DFT results

Task: estimate the HSE06 result for the (01-1) facet of β-TaBiO4 (outermost layer O, subsurface O and TaO, from the bulk band edges).
Answer: E_vac − E_VBM 7.49 eV

Q: What does HSE06 give for the (0001) facet of Nb4SnBa6O18 (R-3m, #166) (outermost layer Ba, subsurface 3 O, from the bulk band edges)?
A: The E_vac − E_VBM is 5.90 eV.

Q: What does r²SCAN+U give for the (11-1) facet of VHfF6 (C2/m, #12) (outermost layer a half-occupied layer of F, subsurface F, HfVF2, F, 2 F and F, from the bulk band edges)?
A: The E_vac − E_VBM is 5.33 eV.

Q: What does r²SCAN+U give for the (011) facet of MnAgPO4 (P-1, #2) (outermost layer 4 O, subsurface Mn, from the bulk band edges)?
A: The E_vac − E_VBM is 6.32 eV.